Simulation summary

Cs$_3$TlMn$_2$Cl$_9$ (space group No. 164) by r²SCAN+U+rVV10 -> Tl 6s partial density of states at the Fermi level per eV per Tl atom 0.72, Tl 6p partial density of states at the Fermi level per eV per Tl atom 0.001, Mn 3d partial density of states at the Fermi level per eV per Mn atom 0.061, Cl 3p partial density of states at the Fermi level per eV per Cl atom 0.086